- HgCd7S7Se in R3m, #160: DFT-HSE06 theoretical width of the largest electronic gap close to E_F 1.093 eV, theoretical HOMO-LUMO gap 1.093 eV
- W3Zr2HfN6 in P3, #143: DFT-PBEsol volume 11.5 Å³/atom
- Mg3SSe2(010) surface in Cc, #9, 6.2 Å slab: N12-SX theoretical direct gap E_g,dir 3.917 eV
- PdGeS3, Au_Pd center in a sheet, 1-in-4 replacement: DFT-PBEsol unit-cell edge length a 3.472 angstrom, b 5.974 angstrom, mean dopant-site bond length (CN = 4) 2.468 angstrom
- Ni2Co3Fe2(11-20) surface in R3m, #160, 3.7 Å slab: optPBE-vdW workfunction 4.50 eV
- Pt3Mo in Pmmm, #47: DFT-r2SCAN volume 15.2 Å³/atom
- Ru2BiLaO6 in Imm2, #44: DFT-PBEsol electronic density of states near the Fermi level (within about 0.4 eV) 0.676 states/eV per atom, spin polarisation near the Fermi level -24.20 %, maximum local spin moment 0.441 μB
- NaH(001) surface in Fm-3m, #225, 11.9 Å slab: DFT (LDA) surface energy 0.29 J/m2
- PtBa2Si in Amm2, #38: DFT-r2SCAN volume 31.4 Å³/atom
- RuMnLaP2(100) surface in I-4m2, #119, 8.0 Å slab: DFT-HSE06 theoretical bandgap energy 0.00 eV
- Ti6C3O2 in C2/m, #12: BLYP volume 11.3 Å³/atom
- Al3Zn3Hf2 in Pmmm, #47, Ni_Zn center (next to 4 Al, 4 Hf and 4 Zn), 1-in-12 replacement: DFT-r2SCAN substitutional energy 0.09 eV
- Cu2Zr2GeSiSb2 in P-4m2, #115, V_Si^0 center, simulation box of 32 atoms: TASK electronic density of states near the Fermi level (within about 0.4 eV) 0.215 states/eV per atom
- CdLaCsTe3 in Cmcm, #63, La_Cd^0 center, simulation box of 36 atoms: DFT-r2SCAN total magnetic moment per cell 1 μB, maximum local spin moment 0.245 μB
- AuRbSe(100) surface in Cmcm, #63, 10.1 Å slab: DFT-HSE06 nearest-neighbor distance averaged over all atoms 2.772 angstrom, extent of the slab's atomic coordinates along the surface normal 6.965 angstrom, minimum nearest-neighbour distance 2.431 angstrom
- YBaF5 in P4/mmm, #123, Ti_Y center, 1-in-4 replacement: DFT-HSE06 (remark: doubtful) theoretical width of the largest electronic gap close to E_F 3.181 eV
- LaO3(001) surface in Cmcm, #63, 4.2 Å slab: DFT-r2SCAN nearest-neighbor distance averaged over all atoms 1.803 angstrom, extent of the slab's atomic coordinates along the surface normal 2.039 angstrom, minimum nearest-neighbour distance 1.313 angstrom
- W6Ta5Hf(001) surface in Immm, #71, 13.7 Å slab: DFT-PBEsol workfunction 4.90 eV
- MnCaBaTe3 in Cmcm, #63, As_Te center (6-fold site), 1-in-18 replacement: WC (remark: not the ground state; doubtful: it includes the strain energy of another functional's geometry) substitutional energy 0.90 eV
- GaIn2As2Sb(10-10) surface in P-3m1, #164, 10.2 Å slab: DFT-HSE06 theoretical bandgap energy 0.00 eV
- Ga4Ni2Ca3(010) surface in C2/m, #12, 6.4 Å slab: DFT-HSE06 (remark: doubtful: it includes the strain energy of another functional's geometry) surface energy 1.05 J/m2
- GaZr3O in Cmcm, #63: DFT-HSE06 electronic density of states near the Fermi level (within about 0.4 eV) 0.410 states/eV per atom
- A15 V3Sb, As_Sb center, 1-in-8 replacement: r²SCAN+D3(BJ)+SOC electronic density of states near the Fermi level (within about 0.4 eV) 0.679 states/eV per atom
- CsYbCoS3 in Cmcm: DFT-PBEsol (remark: doubtful) electronic density of states near the Fermi level (within about 0.4 eV) 0.638 states/eV per atom, spin polarisation near the Fermi level -2.39 %